[r2SCAN] trigonal CdHgZnS₃ in P3m1: heat of formation = -0.62 eV atom⁻¹
[PBE0@PBE] rhombohedral ordered Mg₀.₅Zn₀.₅O in R3̄m, (112̄0) surface, film thickness 7.6 Å: electron affinity = 3.26 eV